First-principles data

Within MACE-MPA-0 (machine-learned potential), substitutional silicon on the gallium site (Si_Ga) in Mg8Ga in I4/mmm (1 in every 8 substituted) is found to have a substitutional energy of 0.61 eV.